Simulation summary

compound	case	method	remark	zero-point vibrational energy correction to the activation energy of diffusion [eV]
an extra F atom in amorphous TaN	mean over cells	r²SCAN	not checked against measurements; a most stable site has a host atom moved to another place, and a lower one may have been missed; an unconverged hop may be higher; leaves out a cell with no converged saddle; a learned potential made the glass	0.00